Computed values

H-terminated Si(111) with one H per top-layer Si atom, etch step (*Si)GeH(OH)2 + HF(g) → *SiH + GeHF(OH)2(g) (HF breaking the last Ge-Si back bond), 1.15 nm² cell by RPBE//r2SCAN+rVV10 (remark: r2SCAN+rVV10 missed its lab check on barriers) → activation barrier (from the adsorbed state) 1.92 eV, transition-state energy (relative to the separated reactants) 1.67 eV, reverse barrier (from the adsorbed products) 2.04 eV
amorphous SiO₂ surface with an OH density of 4.1 nm⁻², etch step (*O)3Si(OH) + HF(g) + NH3(g) → (*O)3SiF + H2O(g) + NH3(g) (HF replacing OH, with NH3 as the proton's relay), at a site where one Si atom starts bonded to O at 1.59, O at 1.61, O at 1.64, O at 1.65 Å, 1.45 nm² cell by r2SCAN+rVV10 (remark: this method missed its lab check on barriers; one patch of a glass that a learned potential made; one site of one small amorphous model; the saddle covers only part of the step; the surface is metastable, as it has a lower form) → activation barrier (from the adsorbed state) 1.04 eV, transition-state energy (relative to the separated reactants) -0.78 eV, reverse barrier (from the adsorbed products) 0.86 eV, overall barrier (largest rise from any state to a later one, desorption included) 1.48 eV
amorphous Si3N4 with 4.3 NH2 and 4.3 NH per nm², reaction [C5H8O2]H* + RuO4 → [C5H8O2]ORuO2(OH)* at a full inhibitor layer of pivalic acid (bound by tBuCOOH + NH2* → C5H9O2* + NH3; 3.4 per nm²), 1.16 nm² cell by r2SCAN+rVV10 (remark: not checked against measurements; an unconfirmed saddle; its edge-sharing tetrahedra may be unusually reactive; its electronic state is in doubt; one patch of a glass that a learned potential made; the slab has a lower form) → activation barrier (from the adsorbed state) 1.27 eV
clean Ge-terminated Si(001)-(2×1) (three Ge layers), reaction Si2H6(g) → Si2H5* + H* (dissociative adsorption) at the two atoms of one dimer (bare Ge and bare Ge), 2.36 nm² cell by RPBE//r2SCAN+rVV10 (remark: r2SCAN+rVV10 missed its lab check on barriers) → activation barrier (from the adsorbed state) 0.62 eV, transition-state energy (relative to the separated reactants) 0.85 eV, reverse barrier 1.49 eV, overall barrier (largest rise from any state to a later one) 0.85 eV
unpassivated a-Al₂O₃ surface, reaction SiMe3(NMe2) → SiMe3* + NMe2* (dissociative adsorption), 1.11 nm² cell by r2SCAN+rVV10 (remark: this method missed its lab check on barriers; one patch of a glass that a learned potential made) → activation barrier (from the adsorbed state) 0.43 eV, transition-state energy (relative to the separated reactants) -1.54 eV, reverse barrier 0.66 eV